{"compound": "AgCuSe2", "space_group": "C2/m", "method": "r2SCAN", "elastic shear modulus [GPa]": 11.1, "Young's modulus E [GPa]": 30.4, "Poisson's ratio": 0.37, "theoretical density [g/cc]": 6.61, "bulk modulus [GPa]": 34.9, "AU": 7.3}
{"compound": "ScCu₄Au", "space_group": "F-43m", "method": "r2SCAN", "elastic shear modulus [GPa]": 54.9, "Young's modulus E [GPa]": 146, "Poisson's ratio": 0.33, "theoretical density [g/cc]": 10, "bulk modulus [GPa]": 146, "AU": 0.01}
{"compound": "BaMg₄Pd₂", "space_group": "P4₂/mnm", "method": "r2SCAN", "elastic shear modulus [GPa]": 23.7, "Young's modulus E [GPa]": 61.5, "Poisson's ratio": 0.30, "theoretical density [g/cc]": 4.65, "bulk modulus [GPa]": 50.9, "AU": 0.37}
{"compound": "Hf₂Mn₃Si", "space_group": "C2/m", "method": "r2SCAN", "elastic shear modulus [GPa]": 105, "Young's modulus E [GPa]": 238, "Poisson's ratio": 0.14, "theoretical density [g/cc]": 10.1, "bulk modulus [GPa]": 110, "AU": 0.06}